Computed values

Calculations on copper aluminum oxide [I-4m2, No. 119] with DD-r²SCANH with spin-orbit coupling yield a theoretical E_gap of 3.95 eV. Calculations on KBiFe2O5 [Cmc21, No. 36] with r²SCAN+rVV10 yield a mean atomic volume of 14.5 Å3/atom. Calculations on CsLi3Cl4 [P-62c] with r2SCAN yield a net magnetic moment μ of 0.00 μ_B/atom. Calculations on LiTlPo [P63mc, No. 186] with HSE06 yield a theoretical minimum direct band gap of 0.82 eV. Calculations on HSi2O3Cl [R3, No. 146] with optB86b-vdW yield a mean atomic volume of 17.2 Å3/atom. With PBE, we obtain for Mg2MoO5 [C2/c, No. 15] a mean atomic volume of 18.1 Å3/atom. Calculations on Mg3SbAs [C2/c, No. 15] with r²SCAN+rVV10 yield a net magnetic moment μ of 0.00 μ_B/atom. Calculations on CsTlF2 [Fd-3m, No. 227] with PBE0 yield a net magnetic moment μ of 0.00 μ_B/atom. Calculations on manganese(III) chloride [C2/c, No. 15] with r²SCAN+U+rVV10 yield a mass density of 3.11 g/cm³ and an electronic density of states at the Fermi level N(EF) of 0.161 per eV per atom. Calculations on Ir2HfSi [Cmcm] with r2SCAN yield a ΔEf of -1.00 eV/atom. With mBJ, we obtain for RhAs2 [P21/c] a theoretical Eg^dir − Eg (mBJ) of 0.04 eV. With r²SCAN+rVV10, we obtain for Rb2SnAs2 [Ibam, No. 72] a mass density of 4.07 g/cm³, a formation energy with respect to competing phases of -21 meV atom⁻¹ and an atomisation energy per atom of 2.80 eV/atom.